First-principles data

formula; space group; system; theory; remark; result
bilayer of GaSe-type Ga2SSe (S-Ga-Ga-Se from the bottom) on GaS in AbbA CaaC stacking; -; stacking written from the bottom layer up, anion sites capitalized, lattice mismatch fully accommodated by strain; optB86b-vdW; not checked against measurements; "valence band edge referenced to the upper vacuum level -5.804 eV; E_C − E_vac,top -3.876 eV"
Ga-Zn-O in the amorphous phase (Ga:Zn at. ratio 1:1); -; "Zn atom (bonded to 4 O; 3.76 Å from the defect) at an O vacancy (charge 0; the missing O was bonded to 1 Ga and 2 Zn; nearest metals Ga at 1.5 Å, Zn at 1.6 Å, Zn at 1.8 Å, Zn at 2.9 Å and Zn at 3.8 Å)"; LAK on r2SCAN geometries; "such values missed their lab check; a learned potential made the glass; the sign means little, as η is near 1"; ⁶⁷Zn quadrupole coupling constant (C_Q) -10.6 MHz
3C-SiC; F-43m; K(i) diffusion, path: the lowest for long-range travel, charge +1; HSE; "a change of spin could lower the barrier; not checked against measurements"; "migration barrier E_m 1.65 eV; volume of migration, defined as +∂E_m/∂p 3.2 Å³; strain derivative of the migration barrier for biaxial strain in the (001) plane (tensile positive), minimum over orientations -75 meV/%; rate of change of the diffusion barrier with equibiaxial tensile strain in the (001) plane, highest value over orientations -31 meV/%; (∂E_m/∂ε)_min over orientations, uniaxial stress along [110], tension positive -102 meV/%; highest change in migration barrier per unit tensile strain over all orientations, uniaxial stress along [110] 69 meV/%"
elementary step Ir(cyclo[C(CHCH3)CHCHCHCH])(CHD)* → Ir(CHD)* + cyclo[C(CHCH3)CHCHCHCH]* over Ir(111); -; chd: 1,3-cyclohexadiene; harmonic transition-state theory on optB88-vdW//rev-vdW-DF2; "the same calculation in rev-vdW-DF2 missed its lab check on barriers; an adsorbate's ring lies on the surface, and has nearly left its metal"; "log10(k_f/s⁻¹) at 200 °C 8.8; log10(k_f/s⁻¹) at 300 °C 9.8; log10(k_f/s⁻¹) at 400 °C 10.5"
α-cristobalite SiO2(101) with 4.9 single silanols per nm²; -; band of the Si-O stretch of OH bonded to Hf and Si (one mode per cell) at the reacting site before the step O-Hf(NEtMe)(OH)2* + H2O → O-Hf(OH)3* + HNEtMe (earlier: Hf(NEtMe)4 binds at O-H and loses NEtMe as HNEtMe, then H2O replaces the grafted group's NEtMe with OH, releasing HNEtMe (twice)), 1.6 nm² cell; GGA-PBEsol; such values missed their lab check in r2SCAN+rVV10; harmonic vibrational frequency 838 cm⁻¹
bare (110)-oriented RuO2 surface; -; ordered monolayer of the sulfonic acid C12H26O3S (R-SO3H → RSO3* + H*, R = dodecyl, H* on a surface anion), 2.55 × 10¹⁴ molecules/cm², 1 per cell; optB88-vdW on rev-vdW-DF2 geometries; "not checked against measurements; r2SCAN+rVV10's magnetism here may be an artefact; without spin, though the layer may be magnetic"; reaction energy per molecule relative to the uncoated surface and gas-phase molecules (negative = favorable) -4.49 eV
metal-insulator-metal stack (amorphous HfO2, TiN(001) electrodes); -; "Hf atom (bonded to 1 H at 1.99 Å, 5 O at 2.07 to 2.31 Å and 1 N at 2.34 Å; bonded to the added H; 2.4 Å into the amorphous HfO2 from the electrode's outer plane) at interstitial H (1.6 Å into the amorphous HfO2 from the electrode's outer plane) in a stack"; r2SCAN ΔSCF; "atoms' shifts narrowly missed their lab check; one small model of the interface; the stack has a lower, rebuilt form; includes a wider rearrangement of the stack; atoms move off their sites; a final state screened by an electron from the metal, up to 1 eV under the poorly screened one; the oxide's binding energies are probably too high"; Fermi-referenced Hf 4f binding energy of the solid minus the vacuum-referenced value for HfF4 gas -8.36 eV
hydroxylated monoclinic ZrO2(-111), with 4.5 bridging OH per nm²; -; "O atom (bonded to H and C, and to Zr of the surface; donating an H bond to O) of intact adsorbed CF3COOH, coverage 0.75 per nm²"; PBEsol ΔSCF on r2SCAN+rVV10 geometries; "not checked against measurements; at best metastable, as a reacted form is lower; a bond of the surface opens"; O 1s core-level shift (CLS) from the O with H and C as bonded neighbors in an isolated CF3COOH molecule -4.03 eV